First-principles data

Pca2₁ HfO2 with 6.25% Nb on cation sites and 3.12% N on anion sites, fully relaxed, one Hf30Nb2O62N2 special quasirandom structure (SQS), single-domain, x_1 along the long axis and x_3 along P, with P referenced to fluorite by r2SCAN (remark: not checked against measurements) -> piezoelectric coefficient d33 -1.2 pm/V, piezoelectric coefficient d31 -5.0 pm/V, piezoelectric coefficient d32 -2.1 pm/V, piezoelectric coefficient d15 -4.4 pm/V, piezoelectric coefficient d24 7.5 pm/V, film piezoelectric modulus d33,f under substrate clamping, along c -3.15 pm/V
Ca-Ge co-doped wurtzite AlN with 4.17% Ca and 4.17% Ge on the cation sites, zero stress, single Al44Ca2Ge2N48 SQS, monodomain state by r²SCAN+rVV10 (remark: this method missed its lab check) -> piezoelectric coefficient d33 5.5 pm/V, piezoelectric coefficient d31 -2.3 pm/V, piezoelectric coefficient d15 -3.0 pm/V, film piezoelectric modulus d33,f under substrate clamping, along c 4.11 pm/V
w-ZnS, stress-free, single domain by HSE06 (remark: not checked against measurements) -> piezoelectric coefficient d33 1.8 pm/V, piezoelectric coefficient d31 -1.2 pm/V, piezoelectric coefficient d15 -3.3 pm/V, film piezoelectric modulus d33,f under substrate clamping, along c 1.08 pm/V
dysprosium-doped wurtzite AlN (33.3% of cation sites), zero stress, single Al32Dy16N48 SQS, monodomain state by PBEsol (remark: the same calculation in r2SCAN+rVV10 missed its lab check) -> piezoelectric coefficient d33 18.6 pm/V, piezoelectric coefficient d31 -8.0 pm/V, piezoelectric coefficient d15 -5.7 pm/V, film piezoelectric modulus d33,f under substrate clamping, along c 9.62 pm/V